Calculations on CuFeS2 (copper iron sulfide) (I-42d) with r2SCAN yield a mean on-site interatomic force constant (IFC) for Cu of 75 N/m, a mean on-site interatomic force constant (IFC) for Fe of 166 N/m and a mean on-site interatomic force constant (IFC) for S of 152 N/m.

With r2SCAN, we obtain for GaInZn2O5 (P63/mmc) a mean on-site interatomic force constant (IFC) for Zn of 170 N/m, a mean on-site interatomic force constant (IFC) for In of 267 N/m, a mean on-site interatomic force constant (IFC) for Ga of 316 N/m and a mean on-site interatomic force constant (IFC) for O of 207 N/m.

With r2SCAN, we obtain for Sn3NiSr (I4mm) a mean on-site interatomic force constant (IFC) for Sr of 51 N/m, a mean on-site interatomic force constant (IFC) for Ni of 112 N/m and a mean on-site interatomic force constant (IFC) for Sn of 94 N/m.

With r2SCAN, we obtain for Ba3AlN3 (P63/m) a mean on-site interatomic force constant (IFC) for Ba of 85 N/m, a mean on-site interatomic force constant (IFC) for Al of 325 N/m and a mean on-site interatomic force constant (IFC) for N of 139 N/m.

With r2SCAN+rVV10, we obtain for SmKSe2 (R-3m) a mean on-site interatomic force constant (IFC) for K of 37 N/m, a mean on-site interatomic force constant (IFC) for Sm of 116 N/m and a mean on-site interatomic force constant (IFC) for Se of 85 N/m.

With r2SCAN+rVV10, we obtain for defect chalcopyrite mercury gallium telluride (I-4) a mean on-site interatomic force constant (IFC) for Hg of 65 N/m, a mean on-site interatomic force constant (IFC) for Ga of 124 N/m and a mean on-site interatomic force constant (IFC) for Te of 108 N/m.

Calculations on C14 Ru2Sc with r2SCAN yield a mean on-site interatomic force constant (IFC) for Sc of 102 N/m and a mean on-site interatomic force constant (IFC) for Ru of 159 N/m.

Calculations on Mg2ZnN2 (C2/m) with r2SCAN yield a mean on-site interatomic force constant (IFC) for Mg of 173 N/m, a mean on-site interatomic force constant (IFC) for Zn of 178 N/m and a mean on-site interatomic force constant (IFC) for N of 219 N/m.

Calculations on ζ-V2O5 (C2/m) with r2SCAN yield a mean on-site interatomic force constant (IFC) for V of 597 N/m and a mean on-site interatomic force constant (IFC) for O of 269 N/m.

Calculations on CdLiK2Cl5 (Cmc21) with r2SCAN+rVV10 yield a mean on-site interatomic force constant (IFC) for K of 36 N/m, a mean on-site interatomic force constant (IFC) for Li of 48 N/m, a mean on-site interatomic force constant (IFC) for Cd of 88 N/m and a mean on-site interatomic force constant (IFC) for Cl of 53 N/m.

With r2SCAN+rVV10, we obtain for ZnLaCsTe3 (Cmcm) a mean on-site interatomic force constant (IFC) for Cs of 25 N/m, a mean on-site interatomic force constant (IFC) for La of 101 N/m, a mean on-site interatomic force constant (IFC) for Zn of 65 N/m and a mean on-site interatomic force constant (IFC) for Te of 78 N/m.

Calculations on ZnK2Si2O6 (C2221) with r2SCAN yield a mean on-site interatomic force constant (IFC) for K of 38 N/m, a mean on-site interatomic force constant (IFC) for Zn of 202 N/m, a mean on-site interatomic force constant (IFC) for Si of 743 N/m and a mean on-site interatomic force constant (IFC) for O of 313 N/m.